HSE06 predicts that perovskite cadmium hafnate (temperature: 300) has a c-axis κ_l at T = 300 K obtained by solving the BTE at the HSE06 level of 3.27 W m⁻¹ K⁻¹.
HSE06 gives Al2SiTe (space group I-42d) (temperature: 300) a c-axis κ_l at T = 300 K obtained by solving the BTE at the HSE06 level of 14.99 W m⁻¹ K⁻¹.
HSE06 gives bridgmanite (MgSiO3) (space group Pnma) (temperature: 300, grain: 1000) a c-axis κ_l at T = 300 K obtained by solving the BTE at the HSE06 level of 16.54 W m⁻¹ K⁻¹. In the lab, it shows a thermal conductivity of 5.1 W/(m K) (perovskite, 300 K, dense body).
HSE06 gives Ag1 Cu1 Hg1 S4 Si1 (space group I-4, tetragonal) (temperature: 300) a c-axis κ_l at T = 300 K obtained by solving the BTE at the HSE06 level of 0.82 W m⁻¹ K⁻¹.